langasite-type Fe3NbO14Si2Sr3
functional: r2SCAN+U
S11 + S12 at 0 K: 6.72 1/TPa
compliance coefficient S13 (0 K): -2.47 1/TPa
compliance coefficient S33 (0 K): 7.10 1/TPa

chalcopyrite As2GaIn
functional: r2SCAN+rVV10
S11 + S12 at 0 K: 10.2 1/TPa
compliance coefficient S13 (0 K): -5.21 1/TPa
compliance coefficient S33 (0 K): 15.7 1/TPa